We ran HSE on Cu on Ga's site with added H near the interface of amorphous Al2O3 on amorphous InGaZnO4 (1.9 Å into the amorphous InGaZnO4 from interface 1) (remark: one site in one model; not checked against measurements) and found that its energy change on passivation, atoms exchanged with H2 molecules, Fermi level at midgap of amorphous InGaZnO4 (negative if exothermic) is -2.35 eV.
We ran r²SCAN on oxygen vacancy with 2 incorporated hydrogen atoms near the interface of amorphous HfO2 on amorphous InGa3Zn2O8 (1.0 Å into the amorphous HfO2 from interface 1) (remark: one site in one model; includes a wider rearrangement of the stack; a lower structure may be missing; the passivant doesn't stay bonded at the defect; not checked against measurements) and found that its energy change on passivation, atoms exchanged with H2 molecules, Fermi level at midgap of amorphous InGa3Zn2O8 (negative if exothermic) is -2.49 eV.
We ran HISS on V_O–H complex near the a-HfO2/a-InGaZn4O7 interface (1.8 Å into the amorphous InGaZn4O7 from interface 1) (remark: one site in one model; a lower structure may be missing; the passivant doesn't stay bonded at the defect; not checked against measurements) and found that its energy change on passivation, atoms exchanged with H2 molecules, Fermi level at midgap of amorphous InGaZn4O7 (negative if exothermic) is -1.86 eV.
When a Si vacancy with added 4 H near the interface of nitrided SiO2 on 4H-SiC(11-20) (2.2 Å into the 4H-SiC from interface 1) is calculated with HISS (remark: one site in one model; the defect moves or rebonds away from this site; includes a wider rearrangement of the stack; not checked against measurements), the energy of the passivation reaction with atoms taken from or returned to H2 molecules, for a Fermi level in the middle of the 4H-SiC band gap (negative when exothermic) is -7.23 eV.
When a Ga vacancy with added H near the interface of amorphous SiO2 on amorphous InGaZnO4 (2.6 Å into the amorphous InGaZnO4 from interface 1) is calculated with HISS (remark: one site in one model; includes a wider rearrangement of the stack; not checked against measurements), the energy change on passivation, atoms exchanged with H2 molecules, Fermi level at midgap of amorphous InGaZnO4 (negative if exothermic) is -2.45 eV.
We ran HISS on indium vacancy with 2 incorporated hydrogen atoms near the interface of amorphous HfO2 on amorphous In3GaZn2O8 (3.2 Å into the amorphous In3GaZn2O8 from interface 1) (remark: one site in one model; includes a wider rearrangement of the stack; the passivant doesn't stay bonded at the defect; not checked against measurements) and found that its energy change on passivation, atoms exchanged with H2 molecules, Fermi level at midgap of amorphous In3GaZn2O8 (negative if exothermic) is -4.62 eV.
We ran HISS on a Si dangling bond (backed by three Si, a centre of the Pb family) with added H near the interface of SiO2 on Si(001), model 3 (0.9 Å into the Si from interface 1) (remark: one site in one model; a lower structure may be missing; the same calculation in HSE06 missed its lab check) and found that its passivation energy relative to H2 molecules (negative if exothermic) with the Fermi level at Si midgap is -1.24 eV.
We ran HSE on Ge on In's site with added H near the interface of amorphous HfO2 on amorphous In2O3 (3.1 Å into the amorphous In2O3 from interface 1) (remark: one site in one model; includes a wider rearrangement of the stack; not checked against measurements) and found that its energy change on passivation, atoms exchanged with H2 molecules, Fermi level at midgap of amorphous In2O3 (negative if exothermic) is -2.26 eV.
We ran r²SCAN on an N dangling bond (backed by three Ga) with added H near the interface of SiO2 on the polar faces of GaN (1.1 Å into the GaN from interface 2, the N face, (000-1), of GaN against SiO2) (remark: one site in one model; a lower structure may be missing; not checked against measurements) and found that its defect passivation energy with a reservoir of H2 molecules and a mid-gap Fermi level in GaN (negative for an exothermic reaction) is -2.27 eV.
When Si on Zn's site with added H near the interface of amorphous Al2O3 on amorphous InGaZn4O7 (2.6 Å into the amorphous InGaZn4O7 from interface 1) is calculated with HISS (remark: one site in one model; includes a wider rearrangement of the stack; not checked against measurements), the energy change on passivation, atoms exchanged with H2 molecules, Fermi level at midgap of amorphous InGaZn4O7 (negative if exothermic) is -1.17 eV.
We ran HSE on an O vacancy with added H near the interface of amorphous Al2O3 on amorphous InGa3Zn2O8 (2.0 Å into the amorphous Al2O3 from interface 1) (remark: one site in one model; includes a wider rearrangement of the stack; an unsure charge correction; a lower structure may be missing; the passivant doesn't stay bonded at the defect; not checked against measurements) and found that its energy change on passivation, atoms exchanged with H2 molecules, Fermi level at midgap of amorphous InGa3Zn2O8 (negative if exothermic) is -2.70 eV.